Calculated properties

We ran r2SCAN on GeS2 [I-42d] and found that its hole polaron coupling constant α is 1.1 and its Fröhlich coupling constant αe is 1.4.
We ran r2SCAN on ordered ZnSn0.5Si0.5As2 [I-4] and found that its hole polaron coupling constant α is 0.15 and its Fröhlich coupling constant αe is 0.067.
When Lu4Zr3O12 [P1] is calculated with r2SCAN, the hole polaron coupling constant α is 8.1 and the Fröhlich coupling constant αe is 6.0.
We ran r2SCAN on rutile MgF2 and found that its hole polaron coupling constant α is 7.9 and its Fröhlich coupling constant αe is 3.2.
When Y3CuGeS7 [P63] is calculated with r2SCAN, the hole polaron coupling constant α is 1.7 and the Fröhlich coupling constant αe is 1.3.
When ScGa3N4 [Cm] is calculated with r2SCAN, the hole polaron coupling constant α is 1.3 and the Fröhlich coupling constant αe is 0.47.
We ran r2SCAN on FeSi-type RuSi [P213] and found that its hole polaron coupling constant α is 0.20 and its Fröhlich coupling constant αe is 0.24.
We ran r2SCAN on CaSnO3 [Pnma] and found that its hole polaron coupling constant α is 5.7 and its Fröhlich coupling constant αe is 1.9.